{"formula": "centrosymmetric orthorhombic (Pbcn) HfO2 with Sr dopants on 3.12% and Mo dopants on 3.12% of the metal sites", "case": "stress-free, one quasi-random Hf30SrMoO64 cell", "xc": "r2SCAN+rVV10", "remark": "not checked against measurements", "calculated band gap (counting any defect levels) [eV]": 2.63}